crystal; symmetry; case; theory; remark; result
a-InGaZnO4 with an OH site density of 6.9 sites/nm²; -; "tetrakis(dimethylamido)hafnium adsorbed on a full inhibitor layer of aniline (bound by aniline + OH* → C6H6N* + H2O; 4.3 per nm²), surface cell area 1.16 nm²"; HSE06-D3(BJ)//r²SCAN+rVV10; "not checked against measurements; one patch of a glass that a learned potential made; the slab has a lower form"; molecular E_ads, negative for exothermic adsorption -0.86 eV
zircon (ZrSiO4); -; vacancy on the Si sublattice, lowest-energy configuration for each charge state; HSEsol; "the same atoms are lower as another defect; a doubtful state; not checked against measurements"; "transition level ε(0/-1) measured from the VBM 2.29 eV; rate of change with pressure of E_T − E_V for the (0/-1) level -1 meV/GPa; pressure derivative of the (0/-1) level depth below the conduction-band minimum 27 meV/GPa"
the gas-phase dissociation NbO(OMe)⁻ → NbO + OCH3⁻; -; -; ωB97M-V//ωB97X-D3(BJ); "not checked against measurements; a ground state's spin is unsure"; ΔE of dissociation at 0 K 3.76 eV
gaseous SnF(NH2); -; name: amidofluorotin; binary-encounter-Bethe (BEB) theory on Hartree-Fock orbitals with an ωB97M-V threshold; not checked against measurements; "total ionization cross section at an incident electron energy of 70 eV 7.09 Å²; total ionization cross section at an incident electron energy of 100 eV 6.96 Å²; total ionization cross section at an incident electron energy of 200 eV 5.63 Å²; total ionization cross section at an incident electron energy of 500 eV 3.37 Å²; total ionization cross section at an incident electron energy of 1000 eV 2.06 Å²"
unsupported 7-cation-layer HfO2 (100) slab cleaved from the tetragonal P42/nmc phase; -; orientation given in the axes of a 3.6 × 3.6 × 5.2 Å cell, both faces clean; r²SCAN+rVV10; not checked against measurements; "E_surf (mean of both faces) 1.85 J/m²; E_rel (reference: bulk monoclinic P21/c) 734.3 meV per cation; parent-crystal ΔE vs. bulk monoclinic (P21/c) 127.8 meV per cation; absolute vacuum-level difference between the two surfaces 0.00 eV"
L12 Al3Sc; Pm-3m; Mg on Sc's site; RPBE; not checked against measurements; "trace of the relaxation volume tensor 2.2 Å³; dE_f/dε for biaxial strain in the (001) plane, tension positive -18 meV/%; strain derivative of the defect formation energy under uniaxial tension along [100] -7 meV/%"
densified non-crystalline SiO2; -; one Kr atom, at rest in the lowest-energy site of one cell, centered 2.77 Å from the nearest atom of the pristine glass, shortest contact Kr–O 2.93 Å; r²SCAN+rVV10; the glass is a bond-switching model; "Bader charge on Kr 0.02 e; maximum displacement magnitude among the glass matrix atoms 0.19 Å; E_strain (glass) 0.12 eV"
wurtzite GaN; -; Ga-site W, charge +3, atom: N with 1 W at 1.88 Å and 3 Ga at 2.08 Å, 1.9 Å from the defect; r²SCAN ΔSCF; such values missed their lab check; N 1s initial-state CLS vs. defect-free bulk 2.35 eV